Calculated properties

Compound	System	Method	Remark	Activation barrier from the separately adsorbed reactants [eV]
the reaction Ti(CH3)Cl3* + H* → TiCl3* + CH4* on Si-terminated C54-TiSi2(111) precovered with 17.6 H per nm²	1.36 nm² cell	rev-vdW-DF2	this method missed its lab check on clean surfaces' barriers; the surface itself rearranges; the layer rearranges into a higher form than its reference, and a lower one may exist; it may split as it lands; the layer has a lower arrangement that the search missed; the barrier may be far too high, as the path may not begin at the reactant's lowest pose; the search may have missed a lower arrangement of the layer; may include a further rebuilding of the surface	1.33
elementary step HfF4(ads) + SiI3(ads) → HfF3(ads) + SiFI3(ads) on Si-terminated HfSi(210) (b < c < a axis setting)	-	optB88-vdW//rev-vdW-DF2	the same calculation in rev-vdW-DF2 missed its lab check; an adsorbate has partly split; close to its periodic image, so may depend on the cell's size; a much lower path may exist; only an estimate, as no saddle converged; further bonds break past the saddle	2.51